Calculated properties

compound  case  theory  remark  result
non-crystalline In–Ga–Zn oxide with [In]:[Ga]:[Zn] = 2:1:2  Zn atom (bonded to 5 O; 2.79 Å from the defect) at an O vacancy holding one H (charge -1; as H on metal; the missing O was bonded to 2 Ga and 1 Zn; nearest metals Zn at 1.7 Å, Ga at 1.8 Å, Ga at 2.6 Å, Zn at 2.9 Å and In at 3.2 Å)  DFT-r2SCAN  such values missed their lab check; a learned potential made the glass; it may ionize in a larger cell; metals trap two of the electrons, and in HSE06 such forms are almost never as stable as charge +1; includes a lasting rearrangement of the glass  ⁶⁷Zn quadrupole coupling constant (C_Q) 7.4 MHz; EFG tensor asymmetry 0.40
polar orthorhombic (Pca21) HfO2 with Ba on 3.12% of the cation sites and compensating vacancies on 1.56% of the O sites  stress-free, one quasi-random Hf31BaO63 cell, single domain, axis 1 the long one and 3 along the polarization as counted from fluorite  DFT (LDA)  not checked against measurements  piezoelectric coefficient e33 -1.51 C m⁻²; piezoelectric coefficient e31 -1.27 C m⁻²; piezoelectric coefficient e32 -1.54 C m⁻²; piezoelectric coefficient e15 -0.17 C m⁻²; piezoelectric coefficient e24 0.62 C m⁻²
AlN with 16.7% cation-site In doping in the layered-hexagonal (h-BN-type) phase, layers held planar  Al40In8N48 SQS supercell, one configuration, coherent with wurtzite (0001) at +3% biaxial strain  r2SCAN+rVV10  -  volume/cation 20.63 Å^3; c/a 1.366; mean in-plane stress (tensile positive) -12.3 GPa
reaction NbCp2* + H* → Nb(Cp)* + CpH* on Si-terminated NbSi2(10-12)  -  r2SCAN+rVV10//rev-vdW-DF2  this method puts whole depositions too far uphill  reaction energy with each species adsorbed separately -1.15 eV